iridium palladium nickel silicide IrPdNi2Si2 (space group P4mm, tetragonal) by LDA → volume 12.0 Å³ per atom